Calculated properties

Crystal  System  Functional  Remark  Adsorption energy before reaction (negative if bound) [eV]
slab of Si(111) whose top-layer atoms are each capped with one H  etch step (*Si)3SiBr + HBr(g) → (*Si)2SiBr2 + *SiH (HBr breaking the Si-Si back bond), 1.15 nm² slab model  RPBE//r2SCAN+rVV10  not checked against measurements  0.03